Computed values

According to r²SCAN+rVV10, one Ti adatom on the Cu(111) surface biaxially compressed by 1.5% (remark: not checked against measurements) has a hopping diffusion barrier in the easiest direction of 0.002 eV. At the r²SCAN+rVV10 level, an individual cobalt adatom on a two-monolayer pseudomorphic platinum film on Ru(0001) (remark: not checked against measurements; the adatom is metastable, as it's lower once it enters or rearranges the surface; the added element's arrangement is assumed) shows a hopping diffusion barrier in the easiest direction of 0.160 eV. At the PBEsol level, a single Ni adatom on monolayer h-BN under 1.5% of biaxial tension (remark: the same calculation in r2SCAN+rVV10 missed its lab check on barriers) shows a hopping diffusion barrier in the easiest direction of 0.317 eV. At the PBEsol level, one adsorbed S atom on an Ta(110) substrate (remark: the same calculation in r2SCAN+rVV10 missed its lab check on barriers) shows a hopping diffusion barrier in the easiest direction of 0.712 eV.